First-principles data

Task: estimate the r2SCAN ΔSCF result for a Ga atom (with a share of the trapped electrons; neighbours O at 1.88, 1.91 and 2.15 Å; nearest metal Zn at 2.43 Å; 2.56 Å from the defect) at interstitial H (charge -1; as a hydroxyl; nearest metals In at 2.5 Å, Ga at 2.6 Å, Ga at 2.7 Å, In at 2.8 Å and Ga at 2.9 Å) in InGaZnO4 in the amorphous state (remark: not checked against measurements; a learned potential made the glass; metals trap two of the electrons, and in HSE06 such forms are almost never as stable as charge +1; without the cell's charged background, about 0.2 eV higher per unit of positive charge).
Answer: Ga 2p XPS binding energy shift vs. the mean over Ga atoms in the defect-free film -0.14 eV